When a (110) slab of ordered Hf0.5Ti0.5N in No. 123 (8.7 Å slab) is calculated with GGA-PBEsol, the E_vac − E_F is 2.36 eV.
When a thin film exposing the (010) face of TiSi (approximately 12 Å thick, with Zr on the outermost Ti sites) is calculated with GGA-PBEsol, the E_vac − E_F is 3.27 eV.
When a thin film exposing the (100) face of RhGe (approximately 9 Å thick, with Sb on the outermost Ge sites) is calculated with GGA-PBE, the E_vac − E_F is 4.42 eV.
When the (010) surface of TiNbGe4 in Amm2 (5.6 Å film) is calculated with GGA-PBE, the E_vac − E_F is 4.44 eV.
When a (110) slab of CdO in No. 225 (8.5 Å slab) is calculated with GGA-PBEsol, the E_vac − E_F is 4.91 eV.
We ran vdW-DF2 on a (001) slab of FeSi-type OsSi in No. 198 (7.2 Å slab) and found that its E_vac − E_F is 4.92 eV.
When a (001) slab of orthorhombic SrRuO3 (5.5 Å slab) is calculated with GGA-PBEsol, the E_vac − E_F is 4.28 eV. Measurements on SrRuO3 (Pnma) find a work function of 5.3 eV.
We ran GGA-PBEsol on a (110) slab of BaMnAu2 in No. 123 (4.9 Å slab) and found that its E_vac − E_F is 2.73 eV.
When a (001) film of Sr2AuC (about 10 Å thick, with Hg for the outermost Au) is calculated with PBE+D3(BJ), the E_vac − E_F is 2.83 eV.
We ran r2SCAN meta-GGA on the (110) surface of MnCoAl2 in P4/mmm (5.9 Å film) (remark: doubtful) and found that its E_vac − E_F is 4.72 eV.
When the (101) surface of Pt3Al in I4/mcm (4.5 Å film) is calculated with GGA-PBEsol, the E_vac − E_F is 5.34 eV.
We ran GGA-PBEsol on a thin film exposing the (010) face of TaMo (approx. thickness: 9 Å, orientation: {110} (parent cubic basis), substitution: Nb for outermost Ta) and found that its E_vac − E_F is 4.62 eV.
When a (100) slab of ordered W0.5Mo0.5Si2 in No. 65 (11.2 Å slab) is calculated with GGA-PBEsol, the E_vac − E_F is 4.57 eV.
When a (11-20) slab of CoPdNi in No. 156 (5.2 Å slab) is calculated with RPBE, the E_vac − E_F is 4.15 eV.
We ran PBE+D3(BJ) on a 2D sheet of Zn2PBr in No. 160 (layer count 3) (remark: doubtful) and found that its E_vac − E_F is 4.12 eV.
When a (010) slab of TiTaAl4 in No. 38 (7.7 Å slab) is calculated with optB88-vdW, the E_vac − E_F is 4.59 eV.